Computed values

compound; space group; method; remark; result
HfTi2N3; I4/mmm; LDA; -; density of states within about 0.2 eV of the Fermi level 0.368 states/eV per atom
NaBi2; Fd-3m, cubic; r²SCAN; doubtful; density of states within about 0.2 eV of the Fermi level 0.575 states/eV per atom
HfMnCo; Imma, orthorhombic; optB88-vdW; not the ground state; "density of states within about 0.2 eV of the Fermi level 1.140 states/eV per atom; spin polarisation near the Fermi level -8.13 %; largest spin moment on one atom 0.805 μB"
CuGaO2; Cmmm; WC; doubtful; density of states within about 0.2 eV of the Fermi level 0.270 states/eV per atom